At the hybrid DFT (HSE06) level, Sc3Ag2RhGe3 (space group No. 38) shows an average DOS within approximately ±0.4 eV of the Fermi level of 0.362 states/eV per atom.
At the PET-OMat-S (machine-learned potential) level, Ir5Ni (space group P4/mmm) shows a volume per atom of 13.9 Å^3/atom.